Task: estimate the B3LYP-D4/C-PCM with no outer waters result for the hydrated C2H4N3⁺ ion in solution (singlet, protonated at ring N ×2; ligand, in any protonation state: 1,2,3-triazole).
Answer: highest vibrational wavenumber in the harmonic approximation 3542 cm⁻¹

Q: What does HSE06 give for Cr on Si's site in 4H-SiC [P63mc] (4H polytype, charge +1, spin 1/2, on the hexagonal site of Si, about C1 symmetry, nucleus: C with 1 Cr at 1.89 Å and 3 Si at 1.90 to 1.92 Å, 1.89 Å from the atom with the most spin, mean of 3 alike)?
A: The A(¹³C) principal value (smallest in magnitude) is -23.8 MHz, the intermediate-magnitude principal value of the ¹³C hyperfine tensor is -29.6 MHz, the ¹³C hyperfine principal value Azz (largest in magnitude) is -33.7 MHz and the core-polarization contribution to the ¹³C isotropic hyperfine coupling constant is 8.46 MHz.

Task: estimate the r²SCAN result for Sr-doped tetragonal (P42/nmc) HfO2 with Sr on 3.12% of cation sites and compensating vacancies on 1.56% of O sites (clamped to the polar phase's (111) plane at +1% biaxial strain, in its own lowest orientation, one quasi-random Hf31SrO63 cell) (remark: the same calculation in r2SCAN+rVV10 missed its lab check; the tetragonal cell is distorted, and is tetragonal only on average).
Answer: total energy relative to the ferroelectric orthorhombic (Pca2_1) film 36.2 meV per formula unit

Q: What does LAK on r2SCAN geometries give for an In atom (bonded to 5 O at 2.04 to 2.30 Å) in amorphous indium gallium zinc oxide with an atomic ratio of In:Ga:Zn = 4:1:1 (defect-free, quenched sample 2) (remark: such values missed their lab check, which had only other elements; a learned potential made the glass)?
A: The ¹¹⁵In quadrupole coupling C_Q (eQV_zz/h) is 334 MHz.